Simulation summary

Hf3Rh (space group Fm-3m), on the lattice of Nb3Rh by MS2 -> DOS within ~0.2 eV of EF 1.073 states/eV per atom, average band velocity magnitude at EF 4.336 10⁵ m/s
VCu3 (space group P4/mmm) by SevenNet-0 (machine-learned potential) -> mean atomic volume 12.1 A^3/atom
ZnSiN2 (space group R-3m), +1% uniaxial strain along [11-20] by DFT (r2SCAN) -> lattice constant c 14.89 Å, ρ 5.854 g/cm^3, mean nearest-neighbour (NN) spacing 1.976 Å, shortest center-to-vertex distance in the Si coordination polyhedron 1.906 Å, first-shell Si bond distance (max.) 1.926 Å, ⟨ε⊥⟩ -0.195 %
LiSr2NSe (space group P4/mmm) by PET-OMAD-S (machine-learned potential) -> elastic stiffness c44 31.96 GPa, Poisson's ratio from the Hill-averaged bulk and shear moduli 0.184, vL (polycrystal) 5.192 km s⁻¹, transverse acoustic velocity vT in polycrystalline form 3.231 km s⁻¹, Debye temperature (elastic) 383.8 K
NaInTe2 (space group P-4m2) by mTASK -> conduction-band effective mass 0.27 m_e
Sc3Co2Zn (space group P4/mmm) by PBEsol+SOC -> net magnetization 0.00 μB/atom
Pd5Al (space group C2/m) by HISS (remark: without LO-TO splitting) -> top zone-centre optical mode 239 1/cm
ScTi2Zn6 (space group P6/mmm) by DFT (r2SCAN) -> DOS within ~0.2 eV of EF 0.718 states/eV per atom
Ti4CuAl3 (space group P4/mmm) by MACE-MPA-0 (machine-learned potential) -> K0 125 GPa
BaMoO4 (barium molybdate) (space group Cmcm) by DFT-PBEsol -> ρ 4.403 g/cm^3, mean nearest-neighbour (NN) spacing 1.918 Å, cell parameter a 7.915 Å, b-axis lattice constant 7.062 Å, lattice constant c 8.024 Å, mean Ba-site bond distance (CN = 8) 2.768 Å; vs expt.: BaMoO4 (I41/a): density = 4.975 g/cm³ (298 K)
In5GaP5Sb (space group Pmm2) by GFN1-xTB (tight binding) (remark: without LO-TO splitting) -> top zone-centre optical mode 354 1/cm
GaAl3P3Sb (space group Cm), [010] axis strained uniaxially by -2% by HISS -> lowest zone-centre optic mode frequency (negative when imaginary) 70.34 1/cm